Calculated properties

Ca2Rh2Cu in Immm; DFT (r2SCAN); shear elastic modulus 34.3 GPa; Young's modulus 90.6 GPa; Poisson coefficient 0.32; theoretical density 5.86 g/cm³; bulk modulus (K) 79.3 GPa; universal anisotropy 0.72
MnRhCuAu in I-4m2; DFT (r2SCAN); mean atomic volume 14.3 Å³/atom